Simulation summary

| crystal | symmetry | case | theory | remark | result |
|---|---|---|---|---|---|
| AgCu2Sn2(100) | C2/m | slab thickness = 11.6 Å | DFT-PBEsol | - | ⟨dNN⟩ 2.676 Å; distance between the top and bottom atomic planes of the slab 10.56 Å; shortest interatomic distance 2.595 Å |
| Al3CoNiPt(110) | P4mm | slab thickness = 4.1 Å | DFT-PBE | - | ⟨dNN⟩ 2.487 Å; distance between the top and bottom atomic planes of the slab 2.216 Å; shortest interatomic distance 2.458 Å |
| CGa2S(11-20) | R3m | slab thickness = 10.5 Å | DFT-PBEsol | - | ⟨dNN⟩ 2.064 Å; distance between the top and bottom atomic planes of the slab 9.266 Å; shortest interatomic distance 1.913 Å |
| beta-Sn-type InSb(100) | - | slab thickness = 5.8 Å | DFT-PBEsol | - | ⟨dNN⟩ 3.041 Å; distance between the top and bottom atomic planes of the slab 3.594 Å; shortest interatomic distance 3.041 Å |
| MoReS3Se3W | - | 2D sheet | DFT-PBEsol | - | ⟨dNN⟩ 2.412 Å; separation of the outermost nuclei along the surface normal 3.349 Å; lattice parameter a 3.188 Å; lattice constant b 16.87 Å; mean nearest-neighbour (NN) distance of molybdenum for a coordination number of 6 2.443 Å; mean nearest-neighbour (NN) distance of rhenium for a coordination number of 6 2.476 Å |
| MoP | P-6m2 | (11-20) surface, 9.6 Å film | DFT (LDA) | - | ⟨dNN⟩ 2.398 Å; distance between the top and bottom atomic planes of the slab 8.239 Å; shortest interatomic distance 2.351 Å |
| Mo2Se7TeW2 | Pm | 2D sheet, 1 monolayer | PBE+D3(BJ) | - | ⟨dNN⟩ 2.545 Å; separation of the outermost nuclei along the surface normal 3.634 Å; lattice parameter a 3.308 Å; lattice constant b 11.45 Å |
| YInN2 | P4/mmm | (110) surface, 4.8 Å film | DFT-PBEsol | - | ⟨dNN⟩ 2.270 Å; distance between the top and bottom atomic planes of the slab 2.444 Å; shortest interatomic distance 2.253 Å |
| hexagonal Na3Bi | P63/mmc | (0001) surface, 4.8 Å film | DFT-r2SCAN | - | ⟨dNN⟩ 3.087 Å; distance between the top and bottom atomic planes of the slab 3.047 Å |
| BiCl4Li | C2/m | 2D sheet, layer count 2 | PBE+D3(BJ) | - | ⟨dNN⟩ 2.631 Å; separation of the outermost nuclei along the surface normal 9.062 Å; average interlayer spacing 5.933 Å |
| N3Ta2Zr(10-10) | P-62m | slab thickness = 13.7 Å | DFT-PBE | - | ⟨dNN⟩ 2.101 Å; distance between the top and bottom atomic planes of the slab 13.02 Å; shortest interatomic distance 1.933 Å |
| SnSiO4 | I-4 | (100) surface, 8.0 Å film | DFT-PBE | - | ⟨dNN⟩ 1.697 Å; distance between the top and bottom atomic planes of the slab 5.531 Å; shortest interatomic distance 1.629 Å |
| cooperite (PtS) | - | (101)-oriented surface, slab thickness = 12.1 Å | DFT-r2SCAN | - | ⟨dNN⟩ 2.283 Å; distance between the top and bottom atomic planes of the slab 10.45 Å; shortest interatomic distance 2.227 Å |
| orthorhombic GeNi(100) | Pnma | slab thickness = 5.4 Å | DFT-PBE | - | ⟨dNN⟩ 2.360 Å; distance between the top and bottom atomic planes of the slab 4.865 Å; shortest interatomic distance 2.319 Å |
| CoOPtSe(11-20) | R3m | slab thickness = 9.4 Å | DFT-PBE | - | ⟨dNN⟩ 2.036 Å; distance between the top and bottom atomic planes of the slab 8.400 Å; shortest interatomic distance 1.855 Å |
| HfPtS2Te2 | Pm | 2D sheet, 1 monolayer | PBE+D3(BJ) | - | ⟨dNN⟩ 2.531 Å; separation of the outermost nuclei along the surface normal 3.333 Å; lattice parameter a 3.750 Å; lattice constant b 6.152 Å |
| GaSb | - | (10-10)-oriented film, thickness ≈ 11 Å, As substituted for the outermost Sb | DFT-PBEsol | - | ⟨dNN⟩ 2.536 Å; separation of the outermost nuclei along the surface normal 8.758 Å; distance from a substituted site to the nearest host atom in the film 2.378 Å |
| CsI | - | (110) film, about 10 Å thick, with K for the outermost Cs | DFT-PBE | - | ⟨dNN⟩ 3.825 Å; separation of the outermost nuclei along the surface normal 6.326 Å; distance from a substituted site to the nearest host atom in the film 3.718 Å |
| HfMoP2(010) | Imm2 | slab thickness = 3.4 Å | DFT-PBE | - | ⟨dNN⟩ 2.440 Å; distance between the top and bottom atomic planes of the slab 4.839 Å; shortest interatomic distance 2.409 Å |
| MoTi(010) | Cmmm | slab thickness = 13.9 Å | DFT-PBEsol | - | ⟨dNN⟩ 2.641 Å; distance between the top and bottom atomic planes of the slab 11.54 Å; shortest interatomic distance 2.639 Å |
| SSeSn | C2/m | 2D sheet, 1 monolayer | r²SCAN+D3(BJ) | - | ⟨dNN⟩ 2.615 Å; separation of the outermost nuclei along the surface normal 3.201 Å; lattice parameter a 3.742 Å; lattice constant b 6.465 Å |
| Ga2AsP | Cm | (010) surface, 17.6 Å film | DFT-PBEsol | - | ⟨dNN⟩ 2.364 Å; distance between the top and bottom atomic planes of the slab 16.22 Å; shortest interatomic distance 2.296 Å |
| AgGaO2 | P3m1 | (11-20) surface, 9.3 Å film | DFT (LDA) | doubtful: the cells may differ in a second way, such as a distortion that only some of them made, so their differences needn't come from the stated change | ⟨dNN⟩ 1.946 Å; distance between the top and bottom atomic planes of the slab 8.479 Å; shortest interatomic distance 1.783 Å |
| AuBr | P42/ncm | 2D sheet, 1 monolayer | PBE+D3(BJ) | - | ⟨dNN⟩ 2.505 Å; separation of the outermost nuclei along the surface normal 4.093 Å; lattice parameter a 5.777 Å; lattice constant b 5.942 Å |
| Ti5NbN6 | C2/m | (100) surface, 12.7 Å film | DFT-PBEsol | - | ⟨dNN⟩ 2.065 Å; distance between the top and bottom atomic planes of the slab 10.79 Å; shortest interatomic distance 1.980 Å |
| B4Fe2Mo(001) | Immm | slab thickness = 6.3 Å | DFT-PBE | - | ⟨dNN⟩ 1.952 Å; distance between the top and bottom atomic planes of the slab 4.598 Å; shortest interatomic distance 1.799 Å |
| trirutile CoO6Ta2(001) | - | slab thickness = 4.5 Å | DFT-r2SCAN | - | ⟨dNN⟩ 1.868 Å; distance between the top and bottom atomic planes of the slab 4.256 Å; shortest interatomic distance 1.806 Å |
| ZnSiSb2 | P3m1 | (11-20) surface, 6.5 Å film | DFT-PBE | - | ⟨dNN⟩ 2.573 Å; distance between the top and bottom atomic planes of the slab 4.882 Å; shortest interatomic distance 2.355 Å |
| I6PbSn | R3 | 2D sheet, 1 monolayer | r²SCAN+D3(BJ) | - | ⟨dNN⟩ 2.932 Å; separation of the outermost nuclei along the surface normal 3.447 Å; lattice parameter a 7.636 Å |
| SeZn | - | (10-10)-oriented film, thickness ≈ 14 Å, S substituted for the outermost Se | DFT-PBEsol | - | ⟨dNN⟩ 2.360 Å; separation of the outermost nuclei along the surface normal 11.45 Å; distance from a substituted site to the nearest host atom in the film 2.208 Å |
| bcc Ra(110) | - | slab thickness = 14.3 Å | DFT-r2SCAN | - | ⟨dNN⟩ 4.509 Å; distance between the top and bottom atomic planes of the slab 11.04 Å; shortest interatomic distance 4.509 Å |
| BeZnSe2 | P3m1 | (11-20) surface, 5.8 Å film | DFT-PBE | - | ⟨dNN⟩ 2.251 Å; distance between the top and bottom atomic planes of the slab 4.309 Å; shortest interatomic distance 2.161 Å |